Calculated properties

interstitial H near the Si(111)/SiO₂ interface, 2.0 Å from interface 2 in a-SiO₂, bonded to 1 O for q = +1 and to 1 H for q = -1 | HSE06 hybrid DFT (remark: one site in one model; the defect moves or rebonds away from this site; this method missed its lab check) | +1/0 trap level above the silicon valence band edge 0.86 eV | (+1/0) charge transition level below the CBM of Si 0.26 eV | ε(+1/0) − E_VBM, a-SiO₂ 4.49 eV | E_CBM(a-SiO₂) − ε(+1/0) 2.99 eV | 0/-1 trap level above the silicon valence band edge 1.01 eV | (0/-1) charge transition level below the CBM of Si 0.11 eV